Relaxed structures from a DFT study of a free-standing 3.08 nm thick (111) film of Rh (Fm-3m); 14 atomic layers, with 8 H atoms/nm² adsorbed in an ordered layer on the top face

They can include metastable forms, forms that only their symmetry keeps from distorting, and reference structures, such as a clean host or a free molecule. Many lattices were held, and may come from another functional.

A film (1 H and 28 Rh atoms), relaxed in PBEsol:
29
Lattice="4.0353 2.3298 0 -1.3451 2.3298 0 0 0 43.6" pbc="T T F"
Rh 1.342 0.791 7.705
Rh 2.687 3.119 7.706
Rh 0 0.014 9.838
Rh 1.344 2.344 9.837
Rh -0.002 1.567 11.997
Rh 2.688 1.567 11.997
Rh 1.344 0.79 14.185
Rh 2.689 3.121 14.185
Rh -0.004 0.012 16.363
Rh 1.341 2.342 16.362
Rh -0.004 1.566 18.541
Rh 2.686 1.565 18.541
Rh 1.34 0.788 20.72
Rh 2.686 3.118 20.72
Rh 1.336 2.339 22.899
Rh 4.026 2.339 22.898
Rh -0.01 1.561 25.078
Rh 2.681 1.562 25.076
Rh 1.334 0.784 27.258
Rh 2.68 3.114 27.255
Rh 1.331 2.336 29.432
Rh 4.02 2.335 29.437
Rh -0.017 1.558 31.633
Rh 2.675 1.559 31.601
Rh 1.335 0.784 33.787
Rh 2.667 3.107 33.797
Rh 1.33 2.334 35.919
Rh 4.019 2.333 35.955
H -1.321 2.337 37.527

A film (1 H and 28 Rh atoms), relaxed in PBEsol:
29
Lattice="4.0353 2.3298 0 -1.3451 2.3298 0 0 0 43.6" pbc="T T F"
Rh 1.341 0.791 7.699
Rh 2.688 3.119 7.7
Rh 0.001 0.014 9.832
Rh 1.345 2.345 9.831
Rh -0.001 1.567 11.991
Rh 2.688 1.568 11.991
Rh 1.345 0.79 14.179
Rh 2.689 3.121 14.179
Rh -0.004 0.013 16.356
Rh 1.341 2.342 16.357
Rh -0.005 1.567 18.537
Rh 2.685 1.566 18.538
Rh 1.337 0.79 20.716
Rh 2.683 3.12 20.716
Rh 1.33 2.343 22.895
Rh 4.02 2.342 22.894
Rh -0.019 1.569 25.073
Rh 2.671 1.569 25.076
Rh 1.32 0.794 27.254
Rh 2.664 3.124 27.256
Rh 1.309 2.348 29.435
Rh 4.001 2.349 29.433
Rh -0.036 1.577 31.615
Rh 2.651 1.575 31.619
Rh 1.301 0.797 33.779
Rh 2.648 3.128 33.771
Rh 3.967 2.339 35.923
Rh 1.318 2.362 35.969
H 1.3 0.799 36.906

A film (1 H and 28 Rh atoms), relaxed in PBEsol:
29
Lattice="4.0353 2.3298 0 -1.3451 2.3298 0 0 0 43.6" pbc="T T F"
Rh 1.341 0.79 7.712
Rh 2.687 3.12 7.712
Rh -0.001 0.016 9.842
Rh 1.344 2.345 9.842
Rh -0.001 1.569 11.999
Rh 2.689 1.569 11.999
Rh 1.344 0.792 14.183
Rh 2.69 3.122 14.183
Rh -0.005 0.013 16.356
Rh 1.34 2.343 16.357
Rh -0.006 1.566 18.533
Rh 2.685 1.566 18.533
Rh 1.339 0.789 20.708
Rh 2.684 3.119 20.707
Rh 1.335 2.34 22.884
Rh 4.026 2.34 22.883
Rh -0.007 1.565 25.061
Rh 2.684 1.565 25.059
Rh 1.337 0.788 27.238
Rh 2.683 3.118 27.236
Rh 1.334 2.34 29.412
Rh 4.024 2.339 29.414
Rh -0.012 1.562 31.591
Rh 2.681 1.564 31.593
Rh 1.332 0.785 33.75
Rh 2.678 3.116 33.757
Rh 0.001 0.017 35.905
Rh 1.307 2.324 35.924
H 2.659 1.551 36.88

A film (1 H and 28 Rh atoms), relaxed in r2SCAN:
29
Lattice="4.0353 2.3298 0 -1.3451 2.3298 0 0 0 43.6" pbc="T T F"
Rh 1.341 0.79 7.56
Rh 2.686 3.12 7.56
Rh -0.005 0.013 9.714
Rh 1.34 2.343 9.714
Rh -0.005 1.567 11.893
Rh 2.686 1.567 11.893
Rh 1.339 0.789 14.101
Rh 2.684 3.119 14.101
Rh -0.006 0.013 16.298
Rh 1.339 2.342 16.298
Rh -0.006 1.566 18.496
Rh 2.684 1.566 18.495
Rh 1.338 0.788 20.695
Rh 2.683 3.118 20.693
Rh -0.006 0.012 22.89
Rh 1.338 2.342 22.891
Rh -0.008 1.565 25.09
Rh 2.682 1.565 25.087
Rh 1.337 0.788 27.289
Rh 2.682 3.118 27.286
Rh 1.336 2.341 29.485
Rh 4.026 2.34 29.487
Rh -0.011 1.563 31.686
Rh 2.682 1.565 31.69
Rh 1.337 0.788 33.865
Rh 2.683 3.118 33.873
Rh 0.009 0.021 36.043
Rh 1.312 2.327 36.066
H 2.663 1.553 37.015

A film (1 H and 28 Rh atoms, net moment 1.3 μB), relaxed in r2SCAN:
29
Lattice="4.0353 2.3298 0 -1.3451 2.3298 0 0 0 43.6" pbc="T T F"
Rh 1.34 0.79 7.559
Rh 2.686 3.12 7.559
Rh -0.005 0.013 9.715
Rh 1.34 2.343 9.715
Rh -0.005 1.566 11.894
Rh 2.686 1.567 11.894
Rh 1.339 0.789 14.1
Rh 2.685 3.119 14.1
Rh -0.006 0.013 16.298
Rh 1.339 2.342 16.299
Rh -0.006 1.566 18.496
Rh 2.684 1.566 18.495
Rh 1.338 0.788 20.695
Rh 2.683 3.118 20.693
Rh -0.007 0.012 22.89
Rh 1.338 2.342 22.891
Rh -0.008 1.565 25.091
Rh 2.683 1.565 25.087
Rh 1.337 0.788 27.289
Rh 2.682 3.118 27.287
Rh 1.336 2.341 29.485
Rh 4.026 2.34 29.487
Rh -0.011 1.563 31.685
Rh 2.682 1.565 31.688
Rh 1.336 0.788 33.865
Rh 2.683 3.118 33.874
Rh 0.009 0.021 36.044
Rh 1.312 2.327 36.066
H 2.663 1.553 37.014
